Within r2SCAN, a neutral Zn-on-Ba antisite in Ba2ZnWO6 (Fm-3m) (30-atom cell) is found to have a computed maximum gap around the Fermi energy of 2.921 eV and a computed energy separation between the highest filled and lowest empty states of 2.921 eV.

B4CO4(110) surface (No. 82) (4.0 Å thick film) was studied in LDA, where its valence band maximum below the vacuum level equals 7.77 eV.